Computed values

gaseous LaH(OMe)2⁺ (doublet, rearranged, cation of: hydridodimethoxolanthanum) was studied in ωB97X-D3(BJ), where its ZPVE equals 2.586 eV.

gaseous FeOF⁺ (quintet, cation of: fluorooxoiron) was studied in ωB97X-D3(BJ) (remark: a ground state's spin is unsure), where its ZPVE equals 0.122 eV.

gaseous GaMeCl⁻ (singlet, anion of: chloro(methyl)gallium) was studied in ωB97X-D3(BJ), where its ZPVE equals 0.948 eV, its lowest harmonic frequency equals 100 1/cm and its highest harmonic frequency ω_max equals 3089 1/cm.

gaseous PMe2(SMe)⁻ (doublet, anion of: (methanethiolato)dimethylphosphine) was studied in ωB97X-D3(BJ) (remark: the ion is at best metastable), where its ZPVE equals 3.056 eV.

gaseous SiEt3⁺ (singlet, cation of: triethylsilicon) was studied in ωB97X-D3(BJ), where its ZPVE equals 5.372 eV.

Within ωB97X-D3(BJ), gaseous SbF (name: antimony monofluoride) is found to have a ZPVE of 0.038 eV and a harmonic frequency of 618 1/cm.

Within ωB97X-D3(BJ), gaseous Ni(OH)(Me-amd) (name: (N,N'-dimethylacetamidinato)(hydroxo)nickel) is found to have a ZPVE of 3.937 eV.

gaseous GaMe3(NH3)⁻ (doublet, in loosely held pieces, anion of: amminetrimethylgallium) was studied in ωB97X-D3(BJ) (remark: the ion is at best metastable), where its ZPVE equals 3.835 eV.